Computed values

At the r2SCAN on r2SCAN+rVV10 geometries level, an unsupported (111) thin film of fluorite-structured CeO$_{2}$ (Fm-3m) with 6 cation layers (1×2 cell, bare, 2 Gd_Ce + 1 V_O per 102 Å² cell, dopants in the second cation layer) (remark: not checked against measurements) shows a solution energy (taking up bixbyite Gd2O3 and giving off fluorite CeO2) of 0.134 eV per Gd and a Δ(E$_{vac}$,near − E$_{vac}$,far) on doping (faces near to and far from the dopants) of -0.43 eV.
According to binary-encounter-Bethe (BEB) theory on G0W0 levels//ωB97X-D3(BJ), gaseous Ge(SH) (name: (sulfanyl)germanium) (remark: not checked against measurements) has a total ionisation cross section σ$_{ion}$ for 8 eV electrons of 0.121 Å², a total ionisation cross section σ$_{ion}$ for 10 eV electrons of 0.573 Å², a total ionisation cross section σ$_{ion}$ for 12 eV electrons of 1.53 Å², a total ionisation cross section σ$_{ion}$ for 15 eV electrons of 3.03 Å², a total ionisation cross section σ$_{ion}$ for 20 eV electrons of 5.19 Å² and a total ionisation cross section σ$_{ion}$ for 30 eV electrons of 7.58 Å².
According to PBEsol on r2SCAN geometries, In migration by the vacancy mechanism in RuTi in Pm-3m (on Ru's site, paired with a vacancy of Ru, rich limits set by the pure elements or spontaneous vacancies, ignoring other compounds) (remark: the same calculation in r2SCAN missed its lab check; a structure wasn't relaxed in its final electronic state; an upper bound; diffusion in real samples may be far faster) has a Q with thermal equilibrium vacancies (Ru-rich limit) of 6.72 eV and a Q with thermal equilibrium vacancies (Ti-rich limit) of 5.21 eV.
According to DFT-r2SCAN, the (101) surface plane of titanium monosilicide (TiSi) in Pnma (FeB-type (b shortest, a longest axis), 15.8 Å slab, 1 × 1 relaxation cell, cut through a 0.38 Å gap between atomic planes, Ti outermost on each side, the Ti atom 1.14 Å deeper than the outermost atom) (remark: r2SCAN probably overstates the clean faces' magnetism) has an outward relaxation relative to the bulk-terminated position of 0.03 Å, an in-plane shift Δr$_{∥}$ from the bulk lattice site of 0.04 Å, a net Bader charge of 1.25 e and a shortest Ti-Si interatomic distance of 2.653 Å.
At the PBEsol on r2SCAN geometries level, one impact of a neutral 25 eV Kr atom on bare Si(100), with buckled dimers (p(2×2)) (incident along the normal, on a line that passes 1.79 Å from Si at the top and 0.84 Å from Si 1.4 Å below the top, slab at 0 K) (remark: not checked against measurements; not converged with the k-mesh; one trajectory, not a mean) shows an E(relaxed slab) + E(departed species at rest) − E(initial slab) − E(free projectile) of 1.49 eV.
At the binary-encounter-Bethe (BEB) theory on Hartree-Fock orbitals with an ωB97M-V threshold level, gaseous AsHI (name: hydridoiodoarsenic) (remark: this method missed its lab check) shows a maximum total electron-impact ionization cross section of 9.88 Å².
At the PBEsol on r2SCAN geometries level, the recoil ejection of WH from the surface of initially clean W(110) with 1.2 H atoms added per nm² (kick along the outward normal to the group WH as a whole with ligands that it shared with its neighbours, which has 10 W-W and 2 H-W bonds to the surface and whose W lies 1.10 Å below the highest atom, 0.85 nm² cell at 0 K) (remark: the same calculation in r2SCAN missed its lab check on differences between elements' cohesive energies) shows an energy cost of removing a neutral WH group with both fragment and surface held rigid of 12.06 eV.
According to DFT-r2SCAN, the V$_\text{W}$ defect in 2H-tungsten disulfide in P6$_{3}$/mmc (total magnetic moment 0 μB for q = 0 and 1 μB for q = -1) (remark: such barriers missed their lab check, and real ones can be far lower) has a hole capture barrier from Marcus theory (initial charge state -1) of 0.01 eV.
According to DFT-r2SCAN, the Re$_\text{Hf}$ defect in hafnium diboride (HfB$_{2}$) in P6/mmm (rich limits from the elemental reference phases or the onset of spontaneous vacancy formation, neglecting secondary compound phases) (remark: not checked against measurements; may not be converged with the cell's size) has a dissolution energy of Re from bulk Re (Hf-rich) of 4.21 eV and a dissolution energy of Re from bulk Re (B-rich) of 1.00 eV.
At the TASK on r2SCAN geometries level, monoclinic β-Ga$_{2}$O$_{3}$ (C2/m) with 5.56% of the O atoms replaced by Se (3.2×10²¹ cm⁻³) (periodic neutral doping, site next to 3 Ga atoms (1 tetrahedral), host r2SCAN lattice, without spin-orbit coupling) (remark: not checked against measurements; the valence band edge is ill-defined) shows a calculated mean energy of the third-lowest impurity band in the gap (above the valence band edge) of 1.09 eV, a calculated bottom of the third-lowest impurity band in the gap (above the valence band edge) of 0.92 eV, a calculated top of the third-lowest impurity band in the gap (above the valence band edge) of 1.35 eV, a filling of the third-lowest impurity band in the gap of 100 %, a share on Se of the third-lowest impurity band in the gap of 40 % and a share on Se's neighbors of the third-lowest impurity band in the gap of 8 %.
At the r2SCAN with semicore states level, a Ga atom (bonded to 4 O at 1.83 to 1.86 Å) (the highest in coupling of 3 such) in indium gallium oxide (amorphous, 1 In per 5 Ga) (non-defective cell, melt-quench realization 3) (remark: such values missed their lab check; a learned potential made the glass) shows a ⁷¹Ga quadrupole coupling C_Q (eQV_zz/h) of 15.1 MHz.
At the DFT-HSE06 level, a near-interfacial O_i defect in the SiO$_{2}$-on-4H-SiC(1$\bar{1}$00) structure (on the amorphous SiO$_{2}$ side of interface 2 at 0.1 Å, 1 C + 2 Si neighbours in the +2 state and 2 Si in the -2 state) (remark: one site in one model) shows a total spin moment in charge state +1 of 1 μB, a d$_{min}$ of the O atom (bond to C, q = +1) of 1.407 Å, an IAO partial charge on O (charge state +1) of -0.56 e and a largest atomic Hirshfeld spin population, on C, charge state +1 of 0.53 μB.
According to r2SCAN-D4/SMD//B3LYP-D4, Ge–Si bond oxidation in GeH$_{3}$-SiH$_{3}$ (SiGe model cluster) by aqueous ClO⁻ (1 M etchant, 3 extra explicit solvent waters, competing path to the lowest found, oxidation in multiple steps) (remark: this method missed its lab check; the vibrations don't confirm a saddle; only the oxidant's O transfer was searched, and its Cl transfer may be much faster; ωB97M-V's barriers for Ge and SiGe are far above those from measured etch rates) has a ΔG‡ at 25 °C (maximum rise in G from the reactants or any prior minimum) of 40.6 kJ mol⁻¹.
At the ωB97M-V//r2SCAN+rVV10 level, the reaction O-H* + CoCp(CO)2 → O-Co(CO)2* + CpH (first ligand exchange) on OH-terminated α-Al$_{2}$O$_{3}$(0001) with a bridging-OH coverage of 15.3 per nm² (1.37 nm² surface cell) (remark: not checked against measurements; other bonds change too) shows a reaction energy from separated reactants to separated products of 0.72 eV.
According to RPBE on r2SCAN geometries, the Hf$_\text{Si}$ defect in dinickel silicide (Ni$_{2}$Si) in Pnma (rich limits from the elemental reference phases or the onset of spontaneous vacancy formation, neglecting secondary compound phases) (remark: not checked against measurements) has a dissolution energy of Hf from bulk Hf (Ni-rich) of -0.60 eV and a dissolution energy of Hf from bulk Hf (Si-rich) of 0.94 eV.
According to RPBE, molybdenum–silicon divacancy in molybdenum disilicide (MoSi$_{2}$) in I4/mmm (remark: not checked against measurements; uses lower magnetic states in which it wasn't relaxed; may not be converged with the cell's size) has a complex binding energy (Si vacancy and Mo vacancy, > 0 is attractive) of 0.58 eV.